Within DFT (r2SCAN), the (01-18) surface of Ho₃Cd₈ (R-3m, #166) is found to have a surface energy γ of 0.99 J/m^2.

Within r²SCAN+rVV10, the (010) surface of Mg₃TeSe₂ (Immm, #71) is found to have a surface energy γ of 0.54 J/m^2.

Within DFT (r2SCAN), the (100) surface of ScB₃O₆ (Ibam, #72) is found to have a surface energy γ of 0.68 J/m^2.

The (100) surface of Fe₁₃Co₃ (Pm-3m, #221) was studied in DFT (r2SCAN), where its surface energy γ equals 2.65 J/m^2.

Within r²SCAN+rVV10, the (11-22) surface of Hg₅Se₄S (P3m1, #156) is found to have a surface energy γ of 0.32 J/m^2.

Within DFT (r2SCAN), the (104) surface of YMoN2 (Pnma) is found to have a surface energy γ of 1.97 J/m^2.

The (010) surface of K2Zn6O7 (Pnnm) was studied in DFT (r2SCAN), where its surface energy γ equals 0.77 J/m^2.

The (210) surface of Ca₃Pd₂Ga₂ (Pbcm, #57) was studied in DFT-PBEsol, where its surface energy γ equals 0.93 J/m^2.

The (100) surface of HoNiIn5 (P4/mmm) (no spin) was studied in r²SCAN+rVV10, where its surface energy γ equals 1.02 J/m^2.

Within DFT (r2SCAN), the (111) surface of NaSH (P21/m) is found to have a surface energy γ of 0.22 J/m^2.

The (001) surface of Zn2TiO4 (P4322) was studied in r²SCAN+rVV10 (remark: may be polar), where its surface energy γ equals 1.84 J/m^2.

Within DFT (r2SCAN), the (102) surface of ZnBeO₂ (I-42d, #122) is found to have a surface energy γ of 1.31 J/m^2.

The (100) surface of Cu₂SiTe₂Se (Cmc2₁, #36) was studied in DFT (r2SCAN), where its surface energy γ equals 0.20 J/m^2.

Within DFT (r2SCAN), the (10-10) surface of Mn₅Ga₃ (P6₃/mcm, #193) is found to have a surface energy γ of 1.54 J/m^2.

Within DFT (r2SCAN), the (121) surface of NbMo₃ (Immm, #71) is found to have a surface energy γ of 3.19 J/m^2.

The (110) surface of ScCo₃C (Pm-3m, #221) was studied in DFT (r2SCAN), where its surface energy γ equals 2.49 J/m^2.